Simulation summary

* Zr2TiS3H3Br3 in Cm, #8: MACE-MPA-0+D3(BJ) (machine-learned potential) E_f -1.3 eV per atom
* Ti3Pd3GeSi2 in P-62m, #189: PBEsol+DMFT largest persistent d-electron local moment in the paramagnet 0.141 Bohr magnetons, largest instantaneous d-electron local moment 1.635 Bohr magnetons, quasiparticle mass renormalisation 1.188
* Hf2ZrGa3Al6 in Fmmm, #69, +1.6% biaxial strain parallel to (001): PET-MAD-S 1.6 (machine-learned potential) energy relative to the unstrained structure 7.545 meV per atom, average in-plane stress (tensile positive) 4.239 GPa
* Sc3As2S in Immm: DFT-LDA (remark: doubtful: the average over energy may be far from the value at the Fermi level itself, and can even change the other way) N(E) within ~0.2 eV of E_F 0.291 states/eV per atom
* Ca2SeF2 in I4/mmm, #139: PET-MAD-S 1.6+D3(BJ) (machine-learned potential) E_f -3.5 eV per atom
* ReTiMo2Te8 in Pmm2, #25: r2SCAN+rVV10 (remark: without LO-TO splitting) highest-frequency Γ mode without LO–TO splitting 289 cm-1
* Sr2AuBiO6 in C2/m, #12: TASK hole effective mass m_h* harmonically averaged over directions 2.959 m_e
* CoRhAs2 in Pmn2_1, #31: DFT (PBEsol) longitudinal sound speed in the polycrystalline material 5.454 km/s, transverse acoustic velocity v_T in polycrystalline form 2.801 km/s, θ_D^el 385.9 K
* BaCaNi in P2_1/m, #11, under uniaxial strain of -1% in the [100] direction: DFT (PBEsol) (remark: without LO-TO splitting) highest-frequency Γ mode without LO–TO splitting 183 cm-1
* Hf4In2CO in P-3m1, #164: DFT (PBEsol) N(E) within ~0.2 eV of E_F 0.469 states/eV per atom, VRH shear modulus G 77.95 GPa, modulus of elasticity (Hill average) 197.7 GPa, single-crystal elastic constant C11 250.1 GPa, single-crystal elastic constant C12 75.03 GPa, single-crystal elastic constant C13 99.40 GPa
* Pb2MgS3 in P-3m1, #164: HSE06 hybrid DFT cell volume per atom 23 A^3/atom
* BeAg2I2Br2 in Fmm2, #42: PET-OMAD-S (machine-learned potential) transverse acoustic velocity v_T in polycrystalline form 1.093 km/s, θ_D^el 116.9 K